Calculated properties

At the DD-RSH-CAM level, silicon at the sulfur position (SiS) in triclinic ordered GeSe0.75S0.25 (P-1) (alloy with ordered site occupancies) (remark: this charge state isn't settled) shows a distance from the Si atom to its nearest neighbour, Se (charge +2) of 2.41 Å, a displacement of the Si atom from the lattice site (charge +2) of 0.91 Å, a distance from the Si atom to its nearest neighbour, Se (charge +1) of 2.44 Å, a displacement of the Si atom from the lattice site (charge +1) of 0.75 Å, a distance from the Si atom to its nearest neighbour, Ge (charge 0) of 2.46 Å and a displacement of the Si atom from the lattice site (charge 0) of 0.60 Å.